* ordered Sn0.5Si0.5HfO4 [No. 10]: DFT-PBEsol electron effective mass 0.44 m_e
* ZnSnCl6 [No. 148]: SevenNet-l3i5 (machine-learned potential) shear modulus (Hill average) 13.08 GPa, Young's modulus (Hill average) 34.12 GPa, elastic constant C11 43.19 GPa, elastic constant C12 16.34 GPa, elastic constant C13 21.63 GPa, elastic constant C33 62.35 GPa
* LiSi2P3 [No. 44]: DFT-PBEsol volume 18.8 Å³/atom
* InAlGa2Sb4 [Amm2]: hybrid DFT (HSE06) (remark: without LO-TO splitting) highest zone-center phonon 317 cm-1
* Co5Pt [No. 65]: DFT (r2SCAN) formation energy -0.07 eV/atom
* RaP2O6 [No. 162]: DFT (LDA) electron effective mass 0.50 m_e
* Pd5Ge [No. 12], in the unit cell of Cu5Ge: LDA (VWN) density of states within about 0.2 eV of the Fermi level 0.665 states/eV per atom
* Co2Ni2GePb [P4mm]: DFT-PBEsol formation energy 0.16 eV/atom